the reaction Mo(NH)I3* → MoI3* + NH* on Mo/N-terminated β-Mo2N(001) by r2SCAN+rVV10//rev-vdW-DF2 (remark: this method puts whole depositions too far uphill; the program warned about an electronic state) => ΔEr (each adsorbed species calculated separately) 0.44 eV